Calculated properties

DFT-PBEsol predicts that the Al1 As1 P1 Tl1(11-20) surface (space group #156) (d_slab = 8.2 Å) has an ionization energy of 5.35 eV.
HSE06@PBE gives the ordered Cs0.5Rb0.5Cl(10-10) surface (space group #164) (d_slab = 16.0 Å) an ionization energy of 7.29 eV.
DFT-PBEsol predicts that the (11-20) surface of AgInSe2 (space group P3m1) (8.6 Å film) has an ionization energy of 5.54 eV.
DFT-HSE06 gives the Ge1 Si5(010) surface (space group #44) (hydrogen-terminated film, 11.7 Å thick) an ionization energy of 4.98 eV.
DFT (LDA) predicts that the (010) surface of Ge2BiSbTe5 (space group Cm) (9.1 Å film) has an ionization energy of 4.83 eV.
DFT-r2SCAN predicts that the t-hafnium dioxide(100) surface (d_slab = 8.8 Å) has an ionization energy of 5.29 eV.
DFT-HSE06 gives the indium monoiodide(001) surface (space group #63) (d_slab = 9.4 Å) an ionization energy of 5.45 eV.
HSEsol gives a two-dimensional (2D) nanosheet of Bi1 Sb1 Te3 an ionization energy of 5.46 eV.
DFT-HSE06 predicts that a two-dimensional (2D) nanosheet of ordered In0.75Ga0.25Se0.75Te0.25 (remark: doubtful) has an ionization energy of 6.07 eV.
PBE+D3 gives a two-dimensional (2D) nanosheet of antimony(III) selenide an ionization energy of 5.88 eV.
DFT (LDA) gives the Ba1 I1 P1 Sr1(11-20) surface (space group #160) (d_slab = 4.6 Å) an ionization energy of 3.48 eV.
DFT-PBE predicts that a sheet of HfZrS6 (space group Pm) (1 layer) (remark: doubtful) has an ionization energy of 6.08 eV.
rev-vdW-DF2 gives a (11-20) slab of germanium(II) telluride (~13 Å thick, outermost Ge replaced by Sn) an ionization energy of 4.29 eV.
HSE06@PBE gives the Al1 Ga1 O3(11-20) surface (space group #148) (d_slab = 4.9 Å) an ionization energy of 8.11 eV.
RPBE gives the gallium orthoniobate(100) surface (space group #12) (d_slab = 11.9 Å) an ionization energy of 7.53 eV.
HSE03 predicts that the ordered HgSe0.5Te0.5(11-20) surface (space group #160) (d_slab = 6.9 Å) has an ionization energy of 5.45 eV.
PBE+D3(BJ) gives the (100) surface of NaZnP (space group P4/nmm) (6.0 Å film) an ionization energy of 3.83 eV.
r2SCAN+D3(BJ) gives a two-dimensional (2D) nanosheet of rhombohedral antimony tritelluride (number of layers: 1) an ionization energy of 5.08 eV.
DFT-PBEsol gives the (100) surface of Li2VAlO4 (space group Pmmn) (10.1 Å film) an ionization energy of 2.49 eV.
DFT-PBE gives the Ca1 Si1 Sr1(010) surface (space group #62) (d_slab = 4.9 Å) an ionization energy of 0.59 eV.
DFT-PBE gives the Bi1 Sb3 Se2 Te4(010) surface (space group #8) (d_slab = 4.2 Å) an ionization energy of 5.05 eV.
DFT-PBEsol gives the Nb1 O5 Ta1(010) surface (space group #11) (d_slab = 5.7 Å) an ionization energy of 6.18 eV.
PBE+D3 predicts that the Al2 In1 P3(11-20) surface (space group #156) (d_slab = 4.0 Å) has an ionization energy of 6.08 eV.
DFT-PBEsol gives a sheet of WSSe (remark: doubtful) an ionization energy of 5.84 eV.
DFT-PBE predicts that the WZ indium monophosphide(10-10) surface (d_slab = 7.3 Å) has an ionization energy of 5.21 eV. As measured, InP (F-43m) has an ionisation energy of 5.85 eV.
DFT (LDA) gives a two-dimensional (2D) nanosheet of delta-gallium monoselenide (space group #186) (2 layers thick) an ionization energy of 5.70 eV. Experiment gives GaSe (phase not stated) an ionisation energy of 5.4 eV.
HSE06@PBE gives the ordered Si0.5Ge0.5(100) surface (space group #44) (hydrogen-terminated film, 3.9 Å thick) an ionization energy of 5.41 eV.
DFT-PBE gives the tetragonal lanthanum orthoniobate(001) surface (d_slab = 5.9 Å) an ionization energy of 6.82 eV.
DFT (LDA) predicts that a two-dimensional (2D) nanosheet of Mo1 Se1 Te1 (space group #164) (2 layers thick) has an ionization energy of 5.65 eV.
AM05 predicts that a two-dimensional (2D) nanosheet of diindium pentatelluride has an ionization energy of 4.86 eV.
HSE06@PBE predicts that the As1 I1 Mg2(11-20) surface (space group #160) (d_slab = 4.4 Å) has an ionization energy of 5.71 eV.
r2SCAN+rVV10 gives a two-dimensional (2D) nanosheet of 3R-MoSSe (space group #160) (2 layers thick) (remark: doubtful) an ionization energy of 5.96 eV.